DFT results

| Compound | Symmetry | System | Method | Remark | on-site magnetic moment of Re in the +4 charge state, integrated over the PAW sphere [μB] | on-site magnetic moment of Re in the +3 charge state, integrated over the PAW sphere [μB] | on-site magnetic moment of Re in the +2 charge state, integrated over the PAW sphere [μB] | on-site magnetic moment of Re in the -1 charge state, integrated over the PAW sphere [μB] |
|---|---|---|---|---|---|---|---|---|
| tetragonal lead(II) titanate | P4mm | Re incorporated on the Pb sublattice (Re_Pb) | r²SCAN | the spin is unsure; this charge state isn't settled | 0.86 | 1.63 | 0.84 | 1.77 |